Computed values

When ordered HfS0.5Se1.5 (P3m1) is calculated with PBE+D3(BJ) (remark: doubtful: the gap is so narrow that the bands may be inverted), the hole mass (harmonic mean over directions) is 0.249 m_e. When ordered TaAs0.5P0.5 (Imm2) (+4.5% strain applied along the [010] axis) is calculated with rev-vdW-DF2, the energy relative to the unstrained cell is 20.80 meV/atom and the uniaxial stress, positive in tension is 9.072 GPa. We ran PBEsol on Ruddlesden–Popper V2Sr3O7 (I4/mmm) and found that its volume is 12 Å³ per atom. We ran LAK on a freestanding sheet of SiP (silicon phosphide) and found that its electron affinity is 3.7 eV.